bare RuAl (110) substrate, surface Ru atom (bonded to 6 Al and 4 Ru, and to C of the adsorbate; 0.1 Å above the adsorbate-free surface's top heavy atom; one of 2 alike) beside intact adsorbed RuCp2, at a coverage of 1.00/nm²
functional: r2SCAN+rVV10
remark: at best metastable, as a reacted form is lower
shortest bond length Ru-Al: 2.58 Å
longest bond length Ru-Al: 2.64 Å
shortest bond length Ru-Ru: 2.91 Å
longest bond length Ru-Ru: 3.04 Å
bond length Ru-C (to the adsorbate): 2.46 Å